{"compound": "cubic NbMo", "space_group": "Pm-3m", "method": "rev-vdW-DF2", "remark": "doubtful: it includes the strain energy of another functional's geometry", "E − E(Cmmm ordering) [meV/atom]": -39.88}